DFT results

compound, symmetry, system, method, remark, activation barrier for 3D migration neglecting zero-point vibrational energy [eV], migration energy for three-dimensional diffusion including zero-point energy [eV]
ScAl, Pm-3m, diffusion of interstitial chlorine, r2SCAN, not checked against measurements, 1.43, 1.41
CuAl2, I4/mcm, diffusion of interstitial carbon, r2SCAN, not checked against measurements, 2.15, 2.12